DFT results

C5 Mo1 Si4 in P3m1, No. 156 by GFN1-xTB (tight binding) -> density of states within about 0.4 eV of the Fermi level 0.351 states/eV per atom, shear modulus (Hill average) 69.31 GPa, Young's modulus (Hill average) 183.1 GPa, elastic constant C11 305.9 GPa, elastic constant C12 143.8 GPa, elastic constant C13 76.05 GPa
Hf2 Ir1 Si8 Ti5 in Pm, No. 6, neutral Ti vacancy (site 4 of 5), periodic cell with 32 atoms by DFT (PBE) -> density of states within about 0.4 eV of the Fermi level 0.445 states/eV per atom
In4 Te3 in R-3m, No. 166 by DFT (PBE) (remark: doubtful) -> density of states within about 0.4 eV of the Fermi level 0.436 states/eV per atom
ordered Sn₀.₅Si₁.₅GeC in Pm, No. 6 by DFT (PBE) -> density of states within about 0.4 eV of the Fermi level 0.201 states/eV per atom
Ag by DFT (PBEsol) -> density of states within about 0.4 eV of the Fermi level 0.290 states/eV per atom, shear modulus (Hill average) 41.94 GPa, Young's modulus (Hill average) 112.8 GPa, elastic constant C11 151.5 GPa, elastic constant C12 105.6 GPa, elastic constant C44 62.73 GPa; vs expt.: shear modulus = 30 GPa (polycrystal, annealed, commercial purity), Young's modulus = 83 GPa (fcc), C11 = 124 GPa (single crystal, 300 K), C12 = 89.7 GPa (fcc, single crystal, 298 K), C44 = 46.1 GPa (fcc, 298 K)
WTi3Si4 in Pmm2 by DFT-LDA -> density of states within about 0.4 eV of the Fermi level 0.595 states/eV per atom
Co16 Mo1 Nb1 Ti6 in I-42m, No. 121 by DFT (PBEsol) -> density of states within about 0.4 eV of the Fermi level 1.467 states/eV per atom, spin polarisation near the Fermi level -7.64 %, largest spin moment on one atom 0.290 μB, energy of mixing from Ti3NbCo8 and Ti3MoCo8 in the P-4m2 structure -0.785 meV/atom
Nb6C5N in P-31m by AM05 -> density of states within about 0.4 eV of the Fermi level 0.435 states/eV per atom, energy of mixing from NbN and NbC in the P63/mmc structure -10.44 meV/atom